Simulation summary

Q: What does DFT (r2SCAN) give for In₄SbSe₃ (I4/mmm, No. 139)?
A: The density of states within about 0.4 eV of the Fermi level is 0.322 states/eV per atom.

Task: estimate the hybrid DFT (HSE06) result for an Y substitutional on Mo (YMo) in A15 Mo₃Ge (1 in every 24 substituted).
Answer: density of states within about 0.4 eV of the Fermi level 0.398 states/eV per atom

Q: What does DFT (r2SCAN) give for a neutral Se interstitial (Seᵢ) in V₄AlSe₈ (F4̄3m, No. 216) (calculated in a cell of 26 atoms)?
A: The density of states within about 0.4 eV of the Fermi level is 0.261 states/eV per atom, the spin polarisation near the Fermi level is 49.57 %, the net spin moment of the cell is 12 μB and the largest spin moment on one atom is 1.869 μB.

Q: What does DFT-PBEsol give for H substituting for Ge (site 2 of 5) in Si6CGe5 (Pm) (1 in 20) (remark: doubtful: this method may have relaxed the cell to another structure than the given one)?
A: The density of states within about 0.4 eV of the Fermi level is 0.172 states/eV per atom.

Task: estimate the DFT-PBEsol result for a Co substitutional on Ni (CoNi) in Tb₂NiAs₂ (P6₃/mmc, No. 194) (1 in every 6 substituted).
Answer: density of states within about 0.4 eV of the Fermi level 2.641 states/eV per atom, spin polarisation near the Fermi level -87.97 %, net spin moment of the cell 72.97 μB and largest spin moment on one atom 5.893 μB

Task: estimate the SOGGA result for Nb₂Cr (I4/mmm, No. 139).
Answer: density of states within about 0.4 eV of the Fermi level 1.119 states/eV per atom

Task: estimate the HSE12s result for As substituting for P in Cu5AlP (P4/mmm) (1 in 4).
Answer: density of states within about 0.4 eV of the Fermi level 0.230 states/eV per atom

Task: estimate the hybrid DFT (HSE06) result for a neutral H interstitial (Hᵢ) in Y₂RuCoSi₂ (P4̄m2, No. 115) (calculated in a cell of 24 atoms).
Answer: density of states within about 0.4 eV of the Fermi level 0.358 states/eV per atom

Q: What does WC give for a neutral La interstitial (Laᵢ) in LaZr₂Ga₂ (I4/mmm, No. 139) (calculated in a cell of 25 atoms)?
A: The density of states within about 0.4 eV of the Fermi level is 0.945 states/eV per atom.

Q: What does hybrid DFT (HSE06) give for a neutral H interstitial (Hᵢ) in Co₂AuTe₄ (I4₁/amd, No. 141) (calculated in a cell of 28 atoms)?
A: The density of states within about 0.4 eV of the Fermi level is 0.222 states/eV per atom.

Q: What does hybrid DFT (HSE06) give for a Sn substitutional on Nb (SnNb) (site 1 of 2) in CoNb₃S₆ (P6₃22, No. 182) (1 in every 12 substituted) (remark: doubtful: a missing or small moment may come from starting with too little spin, or none)?
A: The density of states within about 0.4 eV of the Fermi level is 0.222 states/eV per atom.

Task: estimate the DFT (LDA) result for a Cu substitutional on Pd (CuPd) in PdNi₄AlP (P4/mmm, No. 123) (1 in every 4 substituted).
Answer: density of states within about 0.4 eV of the Fermi level 0.336 states/eV per atom

Q: What does hybrid DFT (HSE06) give for an O substitutional on N (ON) (next to 6 Ta) in Ta₂Nb₂CN₃ (P3̄m1, No. 164) (16.7% O doping)?
A: The density of states within about 0.4 eV of the Fermi level is 0.291 states/eV per atom.

Q: What does DFT-PBEsol give for Ta4CoAl (P4/mcc)?
A: The density of states within about 0.4 eV of the Fermi level is 0.858 states/eV per atom.

Task: estimate the rev-vdW-DF2 result for La₄GeBiTe₂ (P2/m, No. 10).
Answer: density of states within about 0.4 eV of the Fermi level 0.316 states/eV per atom

Q: What does LAK give for ZrTaNi₄Si₄ (Cmmm, No. 65)?
A: The density of states within about 0.4 eV of the Fermi level is 0.543 states/eV per atom.